First-principles data

## diamond cubic Si (space group No. 227), Al–Fe defect pair (Al_Si–Fe_i), charge +1, spin 2, about Cs symmetry, nucleus: Si with 4 Si at 2.34 to 2.41 Å and 1 Fe at 2.47 Å, 2.47 Å from the atom with the most spin, mean of 2 alike
DD-PBE0 on HSE06 geometries results
spin-up minus spin-down electron count in the atom's Voronoi cell: 0.057 electrons